compound, symmetry, case, theory, calculated Eg (direct) [eV]
trigonal Mg3CdZn4Se8, "P3m1, #156", -, HSE06, 2.127
trigonal Na2YScS4, "P-3m1, #164", -, TPSS, 2.532
CsLuS2, P63/mmc, -, B3PW91, 4.257
rhombohedral CS14, "R-3m, #166", at 6 GPa, RS-DDH, 3.311